Simulation summary

| formula | theory | remark | log₁₀ of the charge carried by compensating defects in e per cm³ |
|---|---|---|---|
| BP with Be impurities at 10^18.25 cm⁻³, grown at 1100 °C under conditions corresponding to 0.5 on a scale from anion-poor (0) to anion-rich (1) | Our DFT code (r2SCAN) | an upper limit | 12 |
| germanium containing 10^19.8 gallium atoms per cm³ and grown at 900 °C | Our DFT code (r2SCAN) | an upper limit | 12 |
| beryllium-doped GaAs with a dopant concentration of 10^16.4 cm⁻³, annealed at 400 °C after growth at 500 °C, an anion share of 0.8 and a hydrogen partial pressure of 10^−1 bar | Our DFT code (r2SCAN) | an upper limit | 12 |
| GaP, doped with 10^17.25 cm⁻³ Be, grown at 750 °C with anion share 0 | VASP (PBEsol) | an upper limit | 12 |
| 200 °C-annealed SnS with a SnSe content of 10% and lithium doping of 10^19.42 cm⁻³ (growth conditions: 200 °C, anion share 1, 10^−1.5 bar hydrogen) | Our DFT code (r2SCAN) | hydrogen from H2 or its compound with the anion, whichever gives it the lower chemical potential; an upper limit | 12 |
| lithium-doped Cu2O with a dopant concentration of 10^19.6 cm⁻³, annealed at 900 °C after growth at 990 °C, an anion share of 0.45 and a hydrogen partial pressure of 10^0 bar | HSE06 defect energies in mass-action equilibrium | hydrogen from H2 or its compound with the anion, whichever gives it the lower chemical potential | 14.74 |
| 4H-SiC with aluminum doping of 10^17.5 cm⁻³ for a growth temperature of 1400 °C and an anion share of 1 | Our DFT code (r2SCAN) | an upper limit | 12 |
| SnO, doped with 10^17.65 cm⁻³ Li, grown at 475 °C with anion share 1 | VASP (PBEsol with hybrid band edges) | an upper limit | 12 |
| SnO with Tl impurities at 10^17.5 cm⁻³, grown at 400 °C under conditions corresponding to 1 on a scale from anion-poor (0) to anion-rich (1) | VASP (PBEsol with hybrid band edges) | an upper limit | 12 |
| B-doped diamond (C) grown at 1500 °C with a dopant concentration of 10^19.3 cm⁻³ | HSE (25% exact exchange, 33% in cubic BN) defect energies in mass action | an upper limit | 12 |
| GaAs with 40% GaP, doped with 10^17.15 cm⁻³ Be, grown at 600 °C with anion share 0.7 | Our DFT code (r2SCAN) | an upper limit | 12 |
| germanium containing 10^20.47 aluminum atoms per cm³ and grown at 900 °C | Our DFT code (r2SCAN) | an upper limit | 12 |